DFT results

According to B3LYP-D4/C-PCM with 12 explicit outer waters, the [CoF4(H2O)2]⁻ anion in water (octahedral, singlet) has a mean bond length from Co to F of 1.862 Å, a mean bond length from Co to water of 1.933 Å, a number of hydrogen bonds donated to the outer waters of 4 and a number of hydrogen bonds accepted from the outer waters of 9.